{"compound": "vacuum-separated ZrO2 (101) slab containing 5 cation planes and constructed from the tetragonal structure (space group P42/nmc)", "system": "Miller indices refer to a 3.6 × 3.6 × 5.2 Å cell, 1 O per 45 Å² cell on each surface replaced by 2 F each", "method": "one-shot HSE06 on r²SCAN+rVV10 orbitals and geometries", "remark": "not checked against measurements", "E_surf (mean of both faces, relative to the crystal and free HF and H2O at 0 K) [J m⁻²]": 0.30, "E_rel w.r.t. bulk monoclinic P21/c, HF(g) and H2O(g) at 0 K [meV per cation]": 182.6, "polymorph energy of the bulk from which the slab was cut, measured from the monoclinic (P21/c) bulk [meV per cation]": 96.6, "reaction energy ΔEr of the pristine film with HF, releasing H2O, per O replaced by 2 F (negative if favourable) [eV]": -2.432, "ionisation energy change ΔIE from the bare film (bulk band-edge reference, two-face average) [eV]": 0.78}
{"compound": "a free-standing (100) film of 6 cation layers cut from polar orthorhombic (Pca21) Hf0.5Zr0.5O2", "system": "polar axis c, Hf and Zr in alternate planes, with 1 × (O replaced by NH) on each face per 26 Å² cell", "method": "HSE06 on r²SCAN+rVV10 geometries", "remark": "not checked against measurements", "E_surf (mean of both faces, relative to the crystal and free NH3 and H2O at 0 K) [J m⁻²]": 2.09, "E_rel w.r.t. bulk monoclinic P21/c, NH3(g) and H2O(g) at 0 K [meV per cation]": 621.3, "polymorph energy of the bulk from which the slab was cut, measured from the monoclinic (P21/c) bulk [meV per cation]": 66.5, "ΔE per O → NH substitution vs. the bare slab (NH3 in, H2O out, negative if favorable) [eV]": 1.023}
{"compound": "a free-standing (-111) film of 2 cation layers cut from monoclinic (P21/c) HfO2", "system": "with 4 × (O replaced by 2 F) on each face per 44 Å² cell", "method": "HSE06 on r²SCAN+rVV10 geometries", "remark": "not checked against measurements; it may have no barrier to the lower form; only metastable", "E_surf (mean of both faces, relative to the crystal and free HF and H2O at 0 K) [J m⁻²]": -0.81, "E_rel w.r.t. bulk monoclinic P21/c, HF(g) and H2O(g) at 0 K [meV per cation]": -553.3, "reaction energy ΔEr of the pristine film with HF, releasing H2O, per O replaced by 2 F (negative if favourable) [eV]": -1.297, "absolute difference in E_vac between the top and bottom surfaces [eV]": 0.00, "ionisation energy change ΔIE from the bare film (bulk band-edge reference, two-face average) [eV]": 3.20}
{"compound": "free-standing (001)-oriented anatase TiO2 film (I41/amd, 6 cation layers thick)", "system": "2×2 cell, with 1 × (O replaced by 2 F) on each face per 57 Å² cell", "method": "PBEsol on r²SCAN+rVV10 geometries", "remark": "not checked against measurements", "E_surf (mean of both faces, relative to the crystal and free HF and H2O at 0 K) [J m⁻²]": 0.51, "reaction energy ΔEr of the pristine film with HF, releasing H2O, per O replaced by 2 F (negative if favourable) [eV]": -2.089, "absolute difference in E_vac between the top and bottom surfaces [eV]": 0.00}